Simulation summary

Sn$_{4}$SbAs$_{2}$ (C2) by PET-OMat-S (machine-learned potential) -> energy relative to the I-42m order 16.41 meV/atom